Task: estimate the B3LYP-D4/C-PCM with no outer waters result for aqueous [V(C2H6O7P2)(H2O)4]⁺ (octahedral, triplet, ligand bound by 2 phosphoryl O, protonated at alcohol O and phosphoryl O ×2; ligand, in any protonation state: 1-hydroxyethane-1,1-diphosphonate).
Answer: shortest bond length from V to the ligand's phosphoryl O 1.948 Å, longest bond length from V to the ligand's phosphoryl O 1.971 Å, shortest bond length from V to water 2.048 Å and longest bond length from V to water 2.066 Å